crystal  system  functional  remark  q(E_F = E_VBM), Si [e]  q(E_F = E_C), Si [e]
near-interface V_Si in the Si(001)/SiO2 system, interface model 3  2.1 Å into Si from interface 1, 4-fold Si-coordinated site  TASK  one site in one model; shallow levels aren't counted; the defect moves or rebonds away from this site; includes a wider rearrangement of the stack; its rebonding leaves an atom further out short of a bond  1  -1